When GdBi$_{23}$Se$_{30}$S$_6$ (Cm, monoclinic) is calculated with r2SCAN+rVV10 (remark: the magnetic order is undecided), the total magnetic moment per atom is 0.12 μ_B/atom.
When CeNb$_3$O$_9$ (Pmma, orthorhombic) is calculated with r²SCAN, the total magnetic moment per atom is 0.00 μ_B/atom.
When aluminum arsenide (P6$_3$, hexagonal) is calculated with r2SCAN+rVV10, the total magnetic moment per atom is 0.00 μ_B/atom.
When Y$_9$CN$_5$F$_6$ (Cm, monoclinic) is calculated with r²SCAN, the total magnetic moment per atom is 0.00 μ_B/atom.
When Ba$_6$La$_3$Cu$_6$Ta$_3$O$_{25}$ (Cmmm, orthorhombic) is calculated with r2SCAN+U, the total magnetic moment per atom is 0.00 μ_B/atom.
We ran r²SCAN on LaSbS$_3$ (Pna2$_1$, orthorhombic) and found that its total magnetic moment per atom is 0.00 μ_B/atom.
We ran r2SCAN+rVV10 on Ni$_2$InSi$_2$ (I4/mmm, tetragonal) and found that its total magnetic moment per atom is 0.00 μ_B/atom.
When CoGeO$_4$ (Cmmm, orthorhombic) is calculated with r²SCAN, the total magnetic moment per atom is 0.17 μ_B/atom.